Computed values

PbAc3Ga5O14 (P321) by r2SCAN meta-GGA -> Pb-site Vzz -8.27 ×10²¹ V/m², asymmetry parameter η of the Pb EFG tensor 0.00, Ac-site Vzz 15.5 ×10²¹ V/m², asymmetry parameter η of the Ac EFG tensor 0.33
SrCu2BSe4 (I-42m) by r2SCAN meta-GGA -> Se-site Vzz -23.9 ×10²¹ V/m², asymmetry parameter η of the Se EFG tensor 0.35
RbKHfS3 (C2/c) by r2SCAN+rVV10 -> Rb-site Vzz -3.19 ×10²¹ V/m², asymmetry parameter η of the Rb EFG tensor 0.26, absolute value of the nuclear quadrupole coupling constant of rubidium 10.3 MHz, highest Rb NQR frequency 5.20 MHz, K-site Vzz 1.55 ×10²¹ V/m², asymmetry parameter η of the K EFG tensor 0.70
FeTeSe (Pmn21) by r2SCAN meta-GGA -> Fe-site Vzz 9.98 ×10²¹ V/m², asymmetry parameter η of the Fe EFG tensor 0.94, Te-site Vzz 58.2 ×10²¹ V/m², asymmetry parameter η of the Te EFG tensor 0.06, Se-site Vzz 31.0 ×10²¹ V/m², asymmetry parameter η of the Se EFG tensor 0.18